Simulation summary

We ran HISS on H interstitial in 3:1:2 (In:W:Zn) amorphous In-W-Zn oxide (number of atoms: 155, sample index: 3) (remark: a learned potential made the glass; the activation energy is too high, to judge by measurements on In-Ga-Zn oxides) and found that its long-range migration enthalpy E$_{m}$ from the ground-state site, q = +1 is 1.37 eV.